Calculated properties

1. low-density a-InGaZnO₄ model with ρ = 5.53 g·cm⁻³, In atom (bonded to 6 O at 2.05 to 2.34 Å), quenched structure 5, no defects: DFT-r2SCAN (remark: such values missed their lab check, which had only other elements; a learned potential made the glass) C_Q(¹¹⁵In) 142 MHz, η (EFG) 0.57